Within AM05, MoRh2Zn (#123) is found to have a formation energy of -0.32 eV per atom.

Within PBEsol, Al3NAs2 (#119) (P = 4 GPa) is found to have a volume per atom of 17.0 Å3/atom.

HfTa3N4 (#47) was studied in LDA, where its density of states N(E) averaged over approximately EF ± 0.2 eV equals 0.381 states/eV per atom.

Within PBEsol, Li4AuI2Cl (#10) (remark: doubtful) is found to have a hole eff. mass (directional harmonic avg.) of 0.358 m_0.

Within MS-PBEl, Mg3Sc3Au2 (#189) is found to have a volume per atom of 21.8 Å3/atom.

Within PET-OMat-S (machine-learned potential), Cd2Hg2ZnS5 (Imm2) (remark: without LO-TO splitting) is found to have a highest optical phonon frequency at Γ of 281 cm^-1.

Hg3Zn2Se5 (#160) was studied in PBEsol, where its lowest zone-center optical phonon frequency (negative if imaginary) equals 18.75 cm^-1.

Within PBEsol, AuAl2S3I (#8) is found to have a volume per atom of 23.4 Å3/atom.

Within GFN1-xTB (tight binding), Al6P5As (#21) is found to have a Hill-averaged shear modulus GH of 36.57 GPa, a VRH-averaged elastic modulus E of 93.33 GPa, a Hill-averaged Poisson ratio of 0.276, an empirical Vickers hardness estimate of 5.522 GPa, a longitudinal acoustic velocity (polycrystalline average) of 6.840 km s⁻¹ and a transverse wave speed cT in a polycrystalline solid of 3.804 km s⁻¹.

Within LDA, HgGaAlS3Se (P1) (remark: without LO-TO splitting) is found to have a highest optical phonon frequency at Γ of 442 cm^-1.

Cd5MgSe4Te2 (#156) was studied in PBEsol, where its lowest zone-center optical phonon frequency (negative if imaginary) equals 19.64 cm^-1, its average κL at 300 K equals 3.090 W/mK, its κph(300 K) perpendicular to the c axis equals 3.541 W/mK and its isotopically pure lattice thermal conductivity κ_pure at 300 K, averaged over x, y and z equals 3.146 W/mK.

Ni8Sn (I4/mmm) was studied in LDA, where its computed Eg equals 0.00 eV.

Within HSE06, Ga3Al2As4Sb (R3m) is found to have a formation energy of -0.46 eV per atom.

K2Na2Cd4BiAs3 (I4mm) was studied in PBEsol, where its Hill-averaged shear modulus GH equals 13.70 GPa, its VRH-averaged elastic modulus E equals 35.21 GPa, its largest normal-mode wavenumber at the simulation cell's Brillouin-zone center equals 173.1 cm^-1, its mixing enthalpy with respect to P4mm KNaCd2Bi2 and P4mm KNaCd2As2 equals 17.64 meV per atom, its Hill-averaged Poisson ratio equals 0.285 and its longitudinal acoustic velocity (polycrystalline average) equals 2.958 km s⁻¹.

Within HSE06, AuCuSb2Se4 (#82) is found to have a me* of 0.60 m_0.

MgIn2SeSTe2 (P1) was studied in mBJ (remark: doubtful), where its hole eff. mass (directional harmonic avg.) equals 0.430 m_0.

delafossite CuAlO2 (R-3m) (+1.6% uniaxial strain along [11-20]) was studied in HSE06+BSE, where its lowest bright exciton energy equals 3.578 eV and its n_BSE(589 nm) equals 2.462.

Within HISS, Na2MgSnSe4 (I-4) (at 2 GPa) is found to have a computed Eg of 2.99 eV.

Within r2SCAN+SOC, Ag2GeSn (P4/mmm) (remark: doubtful) is found to have an average Fermi velocity of 10.53 10⁵ m/s.

Within r2SCAN+SOC, Sr2Zn4AlInSi2 (#5) is found to have a volume per atom of 20.4 Å3/atom.

Within PBEsol, MgY2Li (#99) is found to have a volume per atom of 25.9 Å3/atom.

Within HSE06, Li2Ga2SeTe3 (#5) is found to have a computed direct band gap of 2.632 eV and a hole eff. mass (directional harmonic avg.) of 0.389 m_0.

CaAl2La (Fm-3m) was studied in HISS, where its C44 equals 57.47 GPa, its Hill-averaged Poisson ratio equals 0.208, its longitudinal acoustic velocity (polycrystalline average) equals 5.022 km s⁻¹, its transverse wave speed cT in a polycrystalline solid equals 3.048 km s⁻¹ and its Debye characteristic temperature from elastic data equals 336.2 K.

TiSi3C4 (#25) was studied in M06-SX, where its computed Eg equals 2.26 eV.